formula & case & theory & remark & transition level above valence band of 4H-SiC (+1/0) [eV] \\
\hline
an O vacancy with added F near the interface of SiO2 on the polar faces of 4H-SiC & 0.9 Å into the amorphous SiO2 from interface 1, the Si face, (0001), of 4H-SiC against SiO2 & HISS & one site in one model; the same calculation in HSE06 missed its lab check & 3.19 \\